r2SCAN+rVV10 run on Am2Cl8Cs3 in #2 finished: mean Bader atomic volume of cesium = 39.3 Å3, mean Bader atomic volume of americium = 22.2 Å3, mean Bader atomic volume of chlorine = 35.7 Å3